First-principles data

Q: What does HSE give for trigonal ordered Cd₀.₅Zn₀.₅Te (P3m1)?
A: The calculated smallest direct gap is 1.544 eV.

Q: What does MS2 give for hexagonal ZnTe (P6₃/mmc) (remark: doubtful: it includes the strain energy of another functional's geometry)?
A: The E_f is -0.1 eV/atom.
Experimentally, ZnTe (zincblende, F-43m) has a formation enthalpy of -119.2 kJ/mol (298 K).

Q: What does PET-OMat-S (machine-learned potential) give for rhombohedral Hf₆NbC₄N₃ (R3m)?
A: The E_f is -1.3 eV/atom.

Q: What does GGA-PBE give for monoclinic Ag₃Cu₃Sn₂ (Pm) (ε_[001] = -1%, uniaxial)?
A: The distance from Ag to its farthest first-shell neighbor is 3.125 Å and the average strain perpendicular to the loading direction is 0.355 %.

Task: estimate the GGA-PBEsol result for orthorhombic ordered In₀.₅Ga₀.₅As₀.₅Sb₀.₅ (Pmm2) (keeping the InGaPSb lattice) (remark: without LO-TO splitting).
Answer: highest phonon wavenumber at q = 0 (without LO–TO splitting) 239 1/cm

Task: estimate the GGA-PBEsol result for hexagonal SbNbS₄ (P6̄m2) (remark: doubtful: it includes the strain energy of another functional's geometry).
Answer: E_f -0.5 eV/atom

Task: estimate the MACE-MPA-0 (machine-learned potential) result for rhombohedral ordered In₀.₄Ga₀.₆N (R3m).
Answer: min. optical phonon freq. at Γ (imag. as negative) 56.51 1/cm

Task: estimate the rVV10 result for trigonal ordered W₀.₅Mo₀.₅S₀.₅Te₁.₅ (P3m1) (ε_[11̄00] = -2%, uniaxial) (remark: without LO-TO splitting).
Answer: highest phonon wavenumber at q = 0 (without LO–TO splitting) 364 1/cm

Task: estimate the PBE+U result for orthorhombic Cr₂V₄O₁₃ (Fmmm).
Answer: E_f -2.2 eV/atom

Task: estimate the PBE+D3(BJ) result for MgI2 (R-3m) (-2.4% biaxial strain in the (0001) plane).
Answer: unit-cell parameter a 4.025 Å, c 20.81 Å, ρ 4.746 g cm⁻³, mean nearest-neighbour (NN) spacing 2.886 Å, shortest I–X distance (X in the first shell) 2.886 Å and distance from I to its farthest first-shell neighbor 2.886 Å
Experiment gives unstrained MgI2 (P-3m1) a density of 4.43 g/cm³ (observed density).

Task: estimate the HSE06@PBE result for monoclinic MgSnZn₂O₄ (C2/m).
Answer: calculated smallest direct gap 2.242 eV

Task: estimate the MACE-MPA-0 (machine-learned potential) result for orthorhombic Ta₂VN₃ (Immm) (remark: doubtful: it relaxed to a cell whose proportions differ from the given one's by over 8%).
Answer: cell volume per atom 10 Å³ per atom